Computed values

ScInGa2Al4O12 [P1]; HSEsol (remark: doubtful: it includes the strain energy of another functional's geometry); energy of mixing from InGaAl2O6 and ScGaAl2O6 in the Cm structure: 1.386 meV/atom
chalcopyrite copper indium diselenide, point defect Ge_In, sublattice concentration 1/8; DFT-PBEsol; calculated gap between filled and empty levels: 0.000 eV
(11-20) Sn2SbCl surface [R-3m], 4.5 Å thick layer; DFT-HSE06; electron affinity: 3.74 eV
Rh2CoNiTi2Al2 [Cmmm]; DFT-PBEsol; density: 7.496 g/cm³; mean distance to the nearest neighbour: 2.551 Å; lattice constant a: 8.408 Å; lattice constant b: 8.461 Å; lattice constant c: 2.947 Å; mean distance from Al to its 8 nearest neighbours: 2.572 Å
HfTaC2 [R-3m], point defect B_C, sublattice concentration 1/14; r²SCAN+D3(BJ)-ATM; density of states within about 0.4 eV of the Fermi level: 0.252 states/eV per atom
Si2Sb3AsO14 [P3]; DFT-PBE (remark: doubtful); hole mass (harmonic mean over directions): 4.366 m_e
(11-20) 9R-zinc sulfide surface [R3m], 7.7 Å thick layer; DFT-PBE; surface energy: 0.38 J/m²
ordered InP0.25As0.75 [R3m], point defect P_As[0] (site 1 of 3), pure-element reservoirs, 32-atom supercell; DFT-PBE; defect formation energy: 0.00 eV
PdPt, (101) thin film, ~11 Å thick ({111} of the parent cubic lattice), outermost Pd replaced by Au; DFT-PBE; work function: 5.49 eV
NbWMoS6 [Cm], free-standing 2D crystal, 2 ML; DFT-PBEsol; density of states within about 0.2 eV of the Fermi level: 0.376 states/eV per atom
ordered Al0.8Ga0.2As0.2Sb0.8 [Cm]; LAK; energy of mixing from Ga5AsSb4 and Al5AsSb4 in the Cm structure: 9.076 meV/atom
Pt2Al3 [P-3m1], (10-10) surface, 14.6 Å film; PET-MAD-S 1.6 (machine-learned potential); surface energy: 2.04 J/m²